DFT results

When a Rh atom occupying a Mg lattice site in rock salt MgO (q = +1, defect density 1×10²⁰ cm⁻³, without phonon-carrier scattering) is calculated with PBEsol (partly with r2SCAN force constants) + T-matrix and Boltzmann transport (remark: the same calculation in r2SCAN missed its lab check on dopants that give free carriers), the lattice thermal conductivity at 300 K (with only the defect's mass change) is 44.4 W/(m K).

We ran PBEsol (partly with r2SCAN force constants) + T-matrix and Boltzmann transport on the Al interstitial in 3C-SiC (q = +3, defect density 1×10²⁰ cm⁻³, without phonon-carrier scattering) (remark: the same calculation in r2SCAN missed its lab check on dopants that give free carriers; the defect's scattering is probably a little low; may not be converged in the phonon mesh) and found that its lattice thermal conductivity at 300 K (with only the defect's force-constant change, as if it had no mass) is 294 W/(m K).

We ran r2SCAN + T-matrix and Boltzmann transport on a vacancy on In's site in wurtzite InN (P63mc) (charge -3, no free-carrier scattering, 1e20 defects/cm³) (remark: this method missed its lab check on dopants that give free carriers; the defect's scattering is probably a little low; a lower structure may have been missed; this charge state may not be the stable one) and found that its lattice thermal conductivity at 300 K (perpendicular to c) is 31.6 W/(m K) and its lattice thermal conductivity at 300 K (along c) is 34.8 W/(m K).

We ran HSE06 (partly with r2SCAN force constants) + T-matrix and Boltzmann transport on N on O's site in beta-Ga2O3 (C2/m) (threefold (two tetrahedral Ga neighbors) O site, neutral, 1 unpaired electron, 1e20 defects/cm³, averaged over directions) (remark: the same calculation in r2SCAN missed its lab check; leaves out scattering by the defect's spin or reorientation) and found that its lattice thermal conductivity at 300 K (free paths limited by boundaries to 20 nm) is 5.53 W/(m K), its lattice thermal conductivity at 300 K (free paths limited by boundaries to 100 nm) is 8.88 W/(m K) and its lattice thermal conductivity at 300 K (free paths limited by boundaries to 1000 nm) is 13.3 W/(m K).

When P on Ge's site in diamond-cubic Ge (Fd-3m) (charge +1, no free-carrier scattering) is calculated with r2SCAN + T-matrix and Boltzmann transport (remark: this method missed its lab check on dopants that give free carriers), the lattice thermal conductivity at 300 K (1e17 defects/cm³) is 60.4 W/(m K), the lattice thermal conductivity at 300 K (1e18 defects/cm³) is 60.3 W/(m K), the lattice thermal conductivity at 300 K (1e19 defects/cm³) is 59.4 W/(m K), the lattice thermal conductivity at 300 K (1e20 defects/cm³) is 53.1 W/(m K) and the lattice thermal conductivity at 300 K (1e21 defects/cm³) is 34.7 W/(m K).

When a substitutional Ni impurity in cubic diamond (C) (charge state +1, 1 unpaired electron, free-carrier scattering neglected) is calculated with r2SCAN + T-matrix and Boltzmann transport (remark: this method missed its lab check on dopants that give free carriers; leaves out scattering by the defect's spin or reorientation; rough, as its spin state depends on the k-points; rough, as a distortion around the defect is nearly unstable), the lattice thermal conductivity at 300 K (1e17 defects/cm³) is 2230 W/(m K), the lattice thermal conductivity at 300 K (1e18 defects/cm³) is 1980 W/(m K), the lattice thermal conductivity at 300 K (1e19 defects/cm³) is 1170 W/(m K), the lattice thermal conductivity at 300 K (1e20 defects/cm³) is 297 W/(m K) and the lattice thermal conductivity at 300 K (1e21 defects/cm³) is 44.3 W/(m K).

When the H interstitial in zinc blende AlAs (F-43m) (q = +1, defect density 1×10²⁰ cm⁻³, without phonon-carrier scattering) is calculated with PBEsol (partly with r2SCAN force constants) + T-matrix and Boltzmann transport (remark: the same calculation in r2SCAN missed its lab check on dopants that give free carriers; the defect's scattering is probably a little low; rough, as an atom is too loosely held to be harmonic), the lattice thermal conductivity at 300 K (with only the defect's force-constant change, as if it had no mass) is 20.5 W/(m K).

We ran HSE06 (partly with r2SCAN force constants) + T-matrix and Boltzmann transport on Ag on Al's site in α-Al2O3 (R-3c) (charge -2, Ag relaxed off the site, no free-carrier scattering, 1e20 defects/cm³) (remark: the same calculation in r2SCAN missed its lab check on dopants that give free carriers; the defect's scattering is probably a little low; may not be converged in the phonon mesh) and found that its lattice thermal conductivity at 300 K (perpendicular to c) is 24.4 W/(m K) and its lattice thermal conductivity at 300 K (along c) is 25.5 W/(m K).